ordered BeGe0.5Si0.5As2 (space group I-4, no. 82) by DFT (r2SCAN) => rms displacement along one axis at 298 K (Be) 0.092 Å, rms displacement along one axis at 298 K (Ge) 0.079 Å, rms displacement along one axis at 298 K (Si) 0.078 Å, rms displacement along one axis at 298 K (As) 0.077 Å
AgYCaTe3 (space group Pnma, no. 62) by r2SCAN+rVV10 => rms displacement along one axis at 298 K (Ag) 0.135 Å, rms displacement along one axis at 298 K (Ca) 0.126 Å, rms displacement along one axis at 298 K (Y) 0.101 Å, rms displacement along one axis at 298 K (Te) 0.105 Å
EuDy2S4 (space group Pnma) by DFT (r2SCAN) => rms displacement along one axis at 298 K (Eu) 0.101 Å, rms displacement along one axis at 298 K (Dy) 0.086 Å, rms displacement along one axis at 298 K (S) 0.092 Å
ordered Ba1.5Sr0.5Si (space group Pmc2_1, no. 26) by DFT (r2SCAN) => rms displacement along one axis at 298 K (Ba) 0.139 Å, rms displacement along one axis at 298 K (Sr) 0.158 Å, rms displacement along one axis at 298 K (Si) 0.137 Å
ordered Mg0.75Hg0.25O (space group Pmn2_1, no. 31) by DFT (r2SCAN) => rms displacement along one axis at 298 K (Mg) 0.083 Å, rms displacement along one axis at 298 K (Hg) 0.105 Å, rms displacement along one axis at 298 K (O) 0.087 Å
ZnBeSe2 (space group P-4m2) by DFT (r2SCAN) => rms displacement along one axis at 298 K (Zn) 0.100 Å, rms displacement along one axis at 298 K (Be) 0.101 Å, rms displacement along one axis at 298 K (Se) 0.084 Å
double perovskite TiNiLa2O6 by r2SCAN+U => rms displacement along one axis at 298 K (La) 0.074 Å, rms displacement along one axis at 298 K (Ni) 0.063 Å, rms displacement along one axis at 298 K (Ti) 0.062 Å, rms displacement along one axis at 298 K (O) 0.083 Å
orthorhombic KCdF3 (space group Pnma) by DFT (r2SCAN) => rms displacement along one axis at 298 K (K) 0.150 Å, rms displacement along one axis at 298 K (Cd) 0.097 Å, rms displacement along one axis at 298 K (F) 0.156 Å
CrPdAgO4 (space group Imma, no. 74) by r2SCAN+U => rms displacement along one axis at 298 K (Ag) 0.100 Å, rms displacement along one axis at 298 K (Pd) 0.063 Å, rms displacement along one axis at 298 K (Cr) 0.068 Å, rms displacement along one axis at 298 K (O) 0.078 Å
SnCdCu2Te3Se (space group Cm, no. 8) by r2SCAN+rVV10 => rms displacement along one axis at 298 K (Cu) 0.144 Å, rms displacement along one axis at 298 K (Cd) 0.140 Å, rms displacement along one axis at 298 K (Sn) 0.113 Å, rms displacement along one axis at 298 K (Te) 0.117 Å, rms displacement along one axis at 298 K (Se) 0.117 Å
tetragonal FeSe by r2SCAN+rVV10 => rms displacement along one axis at 298 K (Fe) 0.112 Å, rms displacement along one axis at 298 K (Se) 0.112 Å
MoTeS (space group R3m) by r2SCAN+rVV10 => rms displacement along one axis at 298 K (Mo) 0.071 Å, rms displacement along one axis at 298 K (Te) 0.078 Å, rms displacement along one axis at 298 K (S) 0.080 Å